Crystal & Symmetry & Functional & Result \\
\hline
BaI$_4$Mg & No. 82 & HSE06 & computed smallest direct band-gap energy E$_g$,dir 4.15 eV \\
CsSnI3 & P63/mmc & r2SCAN+rVV10 & enthalpy of formation -1.04 eV per atom \\
CaH$_6$N$_3$Rb & No. 15 & r2SCAN & total magnetic moment per atom 0.00 μB per atom \\
KN$_3$Si$_2$ & No. 36 & r2SCAN & computed smallest direct band-gap energy E$_g$,dir 4.69 eV \\
CsF$_7$V$_2$ & No. 5 & r2SCAN+U & V/N 16.5 Å3/atom \\
Cs$_3$Se$_4$V & No. 217 & r2SCAN & total magnetic moment per atom 0.00 μB per atom \\
BaLaMnO$_4$ & No. 129 & r2SCAN+U+rVV10 & total magnetic moment per atom 0.57 μB per atom \\
AlGdPd$_2$ & No. 62 & r2SCAN & V/N 18.6 Å3/atom \\